PET-OMat-S (machine-learned potential) predicts that trigonal Zn2Cd2S3Se (space group P3m1) (uniaxial [1-100] strain of +1.2%) has a strain energy per atom of 0.643 meV/atom and an applied uniaxial stress (σ > 0 for tension) of 0.694 GPa.
PBE predicts that tetragonal In5P4As (space group I-4m2) has a length of lattice vector a of 4.249 Å, a unit cell dimension c of 29.98 Å, a calculated density of 4.744 g/cm^3, a mean distance to the closest neighbouring atom of 2.594 Å, a shortest In nearest-neighbour distance of 2.587 Å and a distance from indium to the furthest atom in its first coordination sphere of 2.651 Å.